crystal & symmetry & system & method & remark & ΔE$_{f}$ [eV] \\
\hline
CsKZnSn & Ama2 & neutral Zn vacancy, 32-atom cell, from the pure elements & DFT (PBEsol) & - & 0.67 \\
Sb2SSeTe & - & neutral S vacancy (site 1 of 2) in a sheet, 20-atom cell, from the pure elements & PET-MAD-S 1.6 (machine-learned potential) & - & 1.54 \\
ScIn$_{2}$N$_{3}$ & No. 156 & Sc$_{\mathrm{In}}$[0] (site 1 of 2), 24-atom supercell, referenced to the pure elements & TM & doubtful: it includes the strain energy of another functional's geometry & -3.29 \\
HfRhPtZn & No. 119 & Va$_{\mathrm{Zn}}$[0], 32-atom supercell, referenced to the pure elements & r2SCAN meta-GGA & - & 1.83 \\
MnSnS4 & - & neutral Mn vacancy in a sheet, 36-atom cell, from the pure elements & DFT-LDA & - & 5.38 \\
TaNb$_{4}$Si$_{3}$ & No. 15 & Nb$_{\mathrm{Ta}}$[0], 32-atom supercell, referenced to the pure elements & r2SCAN meta-GGA & - & -0.10 \\
Mg5IrPt4 & P4/mmm & neutral Mg-on-Pt antisite (next to 8 Mg and 6 Pt), 40-atom cell, from the pure elements & HSE06 hybrid DFT & doubtful: it includes the strain energy of another functional's geometry & 1.85 \\
Pb$_{3}$SnS$_{4}$ & No. 38 & Sn$_{\mathrm{S}}$[0] (next to 5 Pb), 24-atom supercell, referenced to the pure elements & HSE06 hybrid DFT & doubtful: it includes the strain energy of another functional's geometry & 3.33 \\
Ta$_{2}$Nb$_{6}$AsP$_{7}$ & No. 6 & Va$_{\mathrm{Nb}}$[0] (site 6 of 6), 32-atom supercell, referenced to the pure elements & DFT (PBEsol) & - & 4.66 \\
In$_{4}$Ga$_{3}$P$_{2}$As$_{5}$ & No. 160 & Va$_{\mathrm{In}}$[0] (site 2 of 4), 42-atom supercell, referenced to the pure elements & PET-OMat-S (machine-learned potential) & - & 2.65 \\
Mg$_{3}$CdZn$_{4}$O$_{8}$ & No. 156 & Va$_{\mathrm{O}}$[0] (site 3 of 8), 48-atom supercell, referenced to the pure elements & DFT (PBEsol) & - & 1.76 \\
Y$_{3}$Pd$_{8}$Cu & No. 8 & Va$_{\mathrm{Pd}}$[0] (site 2 of 4), 36-atom supercell, referenced to the pure elements & optB88-vdW & doubtful: it includes the strain energy of another functional's geometry & 1.44 \\
Bi$_{2}$O$_{2}$ClBr & - & Va$_{\mathrm{Br}}$[0] in a sheet, biaxial strain ε$_{∥}$ = -2%, cell size 24 atoms, pure-element references & DFT (PBEsol) & - & 2.99 \\
TiMoCo$_{6}$ & No. 25 & Mo$_{\mathrm{Ti}}$[0], 32-atom supercell, referenced to the pure elements & r2SCAN meta-GGA & doubtful & 1.24 \\
ZnGaAlSe$_{3}$Te & No. 1 & Al$_{\mathrm{Zn}}$[0], 35-atom supercell, referenced to the pure elements & r2SCAN meta-GGA & - & 1.23 \\
Ca$_{5}$Ga$_{2}$Al & No. 69 & Va$_{\mathrm{Ca}}$[0] (8-fold site), 32-atom supercell, referenced to the pure elements & r2SCAN meta-GGA & - & 2.21 \\